| Compound | Symmetry | Theory | Remark | Result |
|---|---|---|---|---|
| Li2Ta2N3 | P63/mmc | r²SCAN | - | volume 9.6 Å³ per atom |
| KNaBiAs | P21/c | r²SCAN+rVV10 | - | bulk modulus 18 GPa |
| Co15Ga2Sm2 | R-3m | r²SCAN | 4f levels left out | calculated band gap 0.00 eV |
| RbRu2GeAs | I4mm | r²SCAN | - | energy of formation -0.28 eV per atom |